Computed values

compound  space group  case  theory  remark  result
TiTaCu2Ge4  P4mm  neutral Ge vacancy (next to 4 Ge, 2 Ta and 2 Ti), periodic cell with 32 atoms  r2SCAN  -  avg. 1NN radial relaxation around the defect (+ outward, − inward) -0.038 Å; maximum change in position of a host atom 0.147 Å
HfTiMnRh  P4mm  neutral Hf antisite on the Ti site, periodic cell with 32 atoms  r2SCAN  -  avg. 1NN radial relaxation around the defect (+ outward, − inward) 0.035 Å; maximum change in position of a host atom 0.042 Å
In6N2P3As  Cm  neutral P vacancy (site 1 of 2), pure-element reservoirs, 36-atom supercell  PBEsol  -  formation enthalpy 1.5 eV
Zr5NbCN5  P4/mmm  Ta-for-Nb substitution, 1 out of 4  r2SCAN  -  substitution energy 0.3 eV
HfZr2Cr2N5  C2/m  -  PBEsol  -  mean atomic volume 11 A^3/atom
Ca2IrInN  P4/mmm  O-for-N substitution, 1 out of 6  HSE06  -  substitution energy -2.0 eV
Ag8Al3  C2/m  -  r²SCAN+SOC  -  mean density of states in a window of roughly ±0.4 eV centred on EF 0.255 states/eV per atom
NbWTe4  P-3m1  Bi substituting for W, 1 in 6  r²SCAN+rVV10  -  unit-cell parameter a 3.687 Å; lattice constant c 27.97 Å; ⟨d⟩ from the doped site to its 6 NNs 3.033 Å; change in average atomic volume 3.496 %
MgTiAu4  P4/mmm  (110) surface, 9.6 Å film  MS1  -  mean density of states in a window of roughly ±0.2 eV centred on EF 0.646 states/eV per atom
AlN (aluminum nitride)  P42/mnm  Ga-for-Al substitution, 1 out of 32  LDA  doubtful: it includes the strain energy of another functional's geometry  substitution energy 2.0 eV
Sc2AsTe(11-20) surface  P63/mmc  thickness t = 7.8 Å  PET-MAD-S 1.6 (machine-learned potential)  -  surface energy per unit area 1.1 J/m2
Cr3Ge  Pm-3n  Pd substituting for Ge, 12.5% Pd  WC  -  mean density of states in a window of roughly ±0.4 eV centred on EF 0.770 states/eV per atom